Computed values

crystal  symmetry  system  functional  remark  result
quartz (silica)  P3221, no. 154  Zr on the Si site paired with C on the Si site, charge 0, C1 symmetry, local vibrational mode: the 4th highest of 5, in a phonon gap  r2SCAN  its lab check passed, but had no case like this; the structure may be metastable in r2SCAN  isotope shift of the harmonic wavenumber (¹³C in place of ¹²C at the defect's C) -12.0 cm-1
(311)-oriented silicon surface  Fd-3m, no. 227  18.0 Å thick slab, stepped cut, 7.69 × 13.33 Å surface cell, γ = 73°, Si atom 1.10 Å below the topmost atom on one of the two faces  r2SCAN  -  Bader charge 0.26 e; shortest Si-Si distance 2.375 Å
a-Al2O3 (7.2 OH/nm²)  -  reaction [C3H4F3S]* + MoCl5 → Cl* + [C3H4F3S]MoCl4 at a full inhibitor layer of CF3C2H4SH (bound by CF3C2H4SH + OH* → C3H4SF3* + H2O; 2.7 per nm²), lateral cell area 1.11 nm², under 10 Pa of gas  transition-state theory on HSE06-D3(BJ)//r2SCAN+rVV10  not checked against measurements; no saddle was found; one patch of a glass that a learned potential made; the products lie above the transition state; the slab has a lower form; with estimated vibrations  log10 of the reaction probability per collision (400 °C) 0.0
isolated neutral Ti–Sr atom pair  -  lowest state found, a positive value means Sr is the positive end of the dipole  scalar-relativistic r2SCAN  -  dipole moment (0.6 Å apart) 2.54 D; dipole moment (0.7 Å apart) 1.98 D; dipole moment (0.8 Å apart) 1.59 D; dipole moment (0.9 Å apart) 0.76 D; dipole moment (1 Å apart) 0.31 D; dipole moment (1.1 Å apart) -0.05 D
O at the Σ17 (530)[001] symmetric tilt grain boundary in bcc Mo  -  interstitial, 3.46 solute atoms per nm²  LAK + Landauer transport  the same calculation in r2SCAN missed its lab check on pure metals' clean boundaries; the solute changed the boundary's structure; may not be converged  specific resistance added to the clean boundary's 0.211 fΩ m²; specific resistance 1.15 fΩ m²; mean electron reflection probability 57.0 %; Landauer conductance per area 0.4970 ×10¹⁵ S/m²
SiH/Mo3Si(110) adlayer system with Si termination  -  1.35 nm² surface supercell  rev-vdW-DF2  -  work function (14.0 per nm²) 4.46 eV; mean Bader charge per adsorbate (14.0 per nm²) -0.03 e
nickel monoaluminide  Pm-3m, no. 221  Pt dissolved, element-rich limits at μi = μi(pure element) or where a vacancy formation energy reaches zero, other compounds neglected  RPBE on r2SCAN geometries  the same calculation in r2SCAN missed its lab check  equilibrium activation energy of diffusion by Ni vacancies, from its most stable site (Ni-rich) 3.67 eV; equilibrium activation energy of diffusion by Ni vacancies, from its most stable site (Al-rich) 2.53 eV
amorphous InGaZnO_x (In/Ga/Zn molar ratio 1/1/4)  -  In atom (bonded to 4 O; to 5 O without the defect; 2.50 Å from the defect) at an O vacancy holding one H (charge +1; as H on metal; the missing O was bonded to 1 In, 1 Ga and 2 Zn; nearest metals Ga at 1.9 Å, Zn at 2.0 Å, In at 2.5 Å, Zn at 2.6 Å and Zn at 3.3 Å)  r2SCAN  such values missed their lab check, which had only other elements; a learned potential made the glass  quadrupole coupling C_Q of ¹¹⁵In -212 MHz; field-gradient asymmetry η 0.17
gaseous WCl2(NH2)⁺  -  triplet, cation of: amidodichlorotungsten  ωB97M-V//ωB97X-D3(BJ)  the singlet is spin-contaminated, so the true gap may differ much; a ground state's spin is unsure  electronic energy of the singlet relative to the triplet 0.05 eV
gas-phase reaction SiMe3(OEt) + NH3 → SiMe2(NH2)(OEt) + CH4  -  -  ωB97M(2)//PBE0-D3(BJ)  not checked against measurements; the barrier from the reactants' complex may be much higher  activation enthalpy at 298 K (one step, from separated reactants) 202.4 kJ/mol
the first transition state in the aqueous cleavage of the Si-O bond of Si(OH)F2-OSiH3 (a cluster model of SiO2) by water (helped by H3PO4)  -  3 further explicit waters, etchant at 1 mol/L, associative path; at this point: Si-O forms  B3LYP-D4/C-PCM  -  Si-O distance (bond to the leaving group) 1.641 Å; magnitude of the imaginary frequency 138 cm-1; Si-O distance (forming bond) 2.229 Å; angle between the forming bond and the bond to the leaving group 81 degrees
zinc-blende BP  F-43m  Hf on B's site  r2SCAN  -  unpaired electrons (charge +1) 0.0; unpaired electrons (charge 0) 1; local moment on the Hf atom (charge 0, in its PAW sphere) 0.14 μB